DFT results

DFT-r2SCAN run on trigonal BaF₆SrZn (P3̄1c) finished: nearest-neighbour bond length d(Zn–F) = 2.05 Å, nearest-neighbour bond length d(Sr–F) = 2.40 Å, nearest-neighbour bond length d(Ba–F) = 2.62 Å
DFT-r2SCAN run on orthorhombic sodium rhodanide (Pnma) finished: nearest-neighbour bond length d(C–N) = 1.18 Å, nearest-neighbour bond length d(C–S) = 1.63 Å, nearest-neighbour bond length d(Na–N) = 2.42 Å